Q: What does r²SCAN+rVV10 give for BiLi2Te4Y (No. 10)?
A: The electron mass (along b) is 0.27 m_e, the electron mass (at 8° from the normal to the ab plane) is 0.29 m_e and the electron mass (at 8° from a) is 0.46 m_e.

Task: estimate the r²SCAN+rVV10 result for ClIn5Se5 (No. 11).
Answer: electron mass (along b) 0.30 m_e, electron mass (at 19° from the normal to the ab plane) 0.53 m_e and electron mass (at 19° from a) 0.76 m_e

Q: What does r²SCAN give for Li2NbO8P2 (No. 58)?
A: The electron mass (along a) is 2.6 m_e, the electron mass (along b) is 4.5 m_e and the electron mass (along c) is 5.8 m_e.

Q: What does r²SCAN give for KO5Rb3Sb2 (No. 8)?
A: The electron mass (at 12° from [101]) is 0.86 m_e, the electron mass (along b) is 2.1 m_e and the electron mass (at 21° from c) is 4.1 m_e.

Q: What does r²SCAN+rVV10 give for BiKS3Sn (No. 11)?
A: The electron mass (along b) is 0.23 m_e, the electron mass (normal to the ab plane) is 0.43 m_e and the electron mass (along a) is 1.9 m_e.

Task: estimate the r²SCAN+U+rVV10 result for Br8CrIn3Na3 (No. 12).
Answer: electron mass (along b) 2.1 m_e, electron mass (along c) 2.1 m_e and electron mass (normal to the bc plane) 40 m_e

Task: estimate the r²SCAN result for Ag2AsNaO4 (No. 121).
Answer: electron mass (in the ab plane) 0.35 m_e and electron mass (along c) 0.34 m_e

Q: What does r²SCAN+rVV10 give for Br6PaSn (No. 12)?
A: The electron mass (at 10° from a) is 2.5 m_e and the electron mass (at 10° from the normal to the ab plane) is 28 m_e.

Q: What does r²SCAN+rVV10 give for CeRbSe3Sn (No. 11)?
A: The electron mass (along b) is 0.17 m_e, the electron mass (along a) is 1.1 m_e and the electron mass (normal to the ab plane) is 3.4 m_e.

Task: estimate the r²SCAN+rVV10 result for BaCa2Se3 (No. 164).
Answer: electron mass (in the ab plane) 0.41 m_e and electron mass (along c) 0.44 m_e

Q: What does r²SCAN give for Li2NaS6Sc3 (No. 12)?
A: The electron mass (along b) is 0.58 m_e, the electron mass (at 25° from [101]) is 0.60 m_e and the electron mass (at 17° from [10−1]) is 0.93 m_e.

Task: estimate the r²SCAN result for Rb3Mg2SnF9 (P-3m1).
Answer: electron mass (in the ab plane) 3.0 m_e and electron mass (along c) 8.9 m_e

Task: estimate the r²SCAN+rVV10 result for Fr2PbCl4 (I4/mmm).
Answer: electron mass (in the ab plane) 0.28 m_e and electron mass (along c) 3.9 m_e

Task: estimate the r²SCAN+U result for NaPbCrF6 (P-31c).
Answer: electron mass (in the ab plane) 3.1 m_e and electron mass (along c) 1.7 m_e

Task: estimate the r²SCAN result for Al4CaO11Si2 (No. 9).
Answer: electron mass (at 2° from the normal to the bc plane) 0.41 m_e, electron mass (along b) 0.42 m_e and electron mass (at 2° from c) 0.52 m_e

Task: estimate the r²SCAN+U result for BaCo4O12Sb2 (No. 87).
Answer: electron mass (in the ab plane) 3.9 m_e and electron mass (along c) 1.6 m_e

Task: estimate the r²SCAN+rVV10 result for C4H2N2NiO5S (P21).
Answer: electron mass (along b) 6.1 m_e and electron mass (along a) 36 m_e

Q: What does r²SCAN+rVV10 give for defect chalcopyrite Al2CdTe4?
A: The electron mass (in the ab plane) is 0.23 m_e and the electron mass (along c) is 0.58 m_e.

Task: estimate the r²SCAN+U result for IMnO2Sr (No. 63).
Answer: electron mass (along c) 0.89 m_e and electron mass (along a) 30 m_e

Task: estimate the r²SCAN+rVV10 result for BF4NO2 (No. 14).
Answer: electron mass (along c) 3.0 m_e

Q: What does r²SCAN+rVV10 give for Ag2BaSe4Si (No. 23)?
A: The electron mass (along a) is 0.16 m_e, the electron mass (along b) is 0.24 m_e and the electron mass (along c) is 0.38 m_e.

Task: estimate the r²SCAN+rVV10 result for Bi5LaO9 (No. 8).
Answer: electron mass (along b) 0.78 m_e, electron mass (along c) 0.87 m_e and electron mass (normal to the bc plane) 44 m_e

Q: What does r²SCAN+rVV10 give for Na2ZrI6 (R-3)?
A: The electron mass (in the ab plane) is 2.2 m_e and the electron mass (along c) is 11 m_e.

Q: What does r²SCAN give for K3Sc3TiS8 (R-3m)?
A: The electron mass (in the ab plane) is 1.4 m_e and the electron mass (along c) is 4.4 m_e.